Simulation summary

[TASK] MnCs3O3 [P1], Va_Cs^0 center (5-fold site), 28-atom supercell: net spin moment of the cell = 1.008 μB, largest spin moment on one atom = 3.689 μB
[DD-r2SCANH] ordered In0.875Ga0.125P [Fmm2], P_In^0 center (site 1 of 3), 32-atom supercell (remark: doubtful: the moment doesn't fit the electron count, so bands are partly filled on this k-mesh): net spin moment of the cell = 1 μB, largest spin moment on one atom = 0.129 μB
[LDA] Cu2CdSnSeTe3 [Cm], Co substituting for Cu, 1 in 8 (remark: doubtful: the moment doesn't fit the electron count, so bands are partly filled on this k-mesh): net spin moment of the cell = 2.211 μB, largest spin moment on one atom = 1.778 μB
[r2SCAN] AgAlS2 [P3m1], Zr substituting for Ag, 1 in 9: net spin moment of the cell = 3 μB, largest spin moment on one atom = 0.983 μB
[rev-vdW-DF2] Hf2ZrS2Se4 [P3m1], neutral S vacancy (next to 3 Zr), 36-atom cell (remark: doubtful: the moment doesn't fit the electron count, so bands are partly filled on this k-mesh): net spin moment of the cell = 1.778 μB, largest spin moment on one atom = 0.252 μB
[PBEsol] NbCo3Li2O8 [P63mc], Ni_Co center, 1 out of 6: net spin moment of the cell = 1 μB, largest spin moment on one atom = 0.821 μB
[TM] ZrBa2GeO6 [Fm-3m], Al_Ge center, 1 out of 4 (remark: doubtful): net spin moment of the cell = 0.325 μB, largest spin moment on one atom = 0.026 μB
[EV93] baddeleyite-type titania, Cu_Ti center, 1 out of 8: net spin moment of the cell = 1 μB, largest spin moment on one atom = 0.393 μB
[r2SCAN+rVV10] rhombohedral double perovskite NiMnLa2O6, Co_Ni center, 1 out of 4: net spin moment of the cell = 21 μB, largest spin moment on one atom = 2.763 μB
[r2SCAN] AuCa2N [Cmcm], Bi_Au center, 12.5% Bi-doped (remark: doubtful: the moment doesn't fit the electron count, so bands are partly filled on this k-mesh): net spin moment of the cell = 0.666 μB, largest spin moment on one atom = 0.102 μB
[LDA] TiSn3SSe7 [P3m1], Sc substituting for Ti, 1 in 4 (remark: doubtful: the moment doesn't fit the electron count, so bands are partly filled on this k-mesh): net spin moment of the cell = 0.556 μB, largest spin moment on one atom = 0.041 μB
[LDA] tetragonal BaTiO3 [P4mm], neutral O vacancy (next to 2 Ti), 30-atom cell (remark: doubtful: the moment doesn't fit the electron count, so bands are partly filled on this k-mesh): net spin moment of the cell = 1.038 μB, largest spin moment on one atom = 0.261 μB